First-principles data

Formula; Symmetry; Case; Theory; Remark; Result
In9Ag2Sr3; #71; -; DFT-r2SCAN; -; cell volume per atom 26.4 Å3/atom
TiBi2O5; #36; -; DFT-r2SCAN; -; formation enthalpy -2.08 eV atom⁻¹
ZrCa2O4; #55; -; G0W0 with spin-orbit coupling; -; theoretical bandgap 6.23 eV
MnCo5Ga4; R-3m; (11-20) surface, slab: large; RPBE; -; RPBE-calculated carbon adsorption energy ΔE_C* 1.73 eV
ZrSm2S5; #62; -; r²SCAN+rVV10; -; formation enthalpy -2.25 eV atom⁻¹
TaPaO5; #15; -; DFT-r2SCAN; -; formation enthalpy -3.50 eV atom⁻¹
SbPO2F6; P-1; -; r²SCAN+rVV10; -; formation enthalpy -2.51 eV atom⁻¹
Bi3InS6; R3m; -; r²SCAN+rVV10; -; formation enthalpy -0.50 eV atom⁻¹
Zr4HfC4; #87; -; DFT-r2SCAN; -; net magnetization 0.00 μB per atom
SnGe7Te8; R3m; interstitial K; a hydrogen-like model (on r²SCAN+rVV10's band mass); a hydrogen-like estimate; "donor level below the CBM 0.00 eV; energy separation between the deepest defect level and the nearest band edge 0.00 eV"
BiLa3O7; #63; -; DFT-r2SCAN; -; cell volume per atom 16.0 Å3/atom
Mn2Si; #194; (10-12)-oriented surface; DFT-r2SCAN; perhaps lowered by a distortion; surface energy per unit area 1.61 J m⁻²